According to PBEsol, triclinic As$_2$In$_5$P$_2$Sb (P1) (P1 site ordering, fraction of unlike pairs = 44%) has an energy per atom referenced to the P1-ordered phase with 67% unlike pairs of 1.692 meV/atom.

According to r2SCAN, monoclinic Ag$_2$GaInSeTe$_3$ (Cm) (Cm site ordering, fraction of unlike pairs = 50%) has an energy per atom referenced to the P1-ordered phase with 67% unlike pairs of 29.41 meV/atom.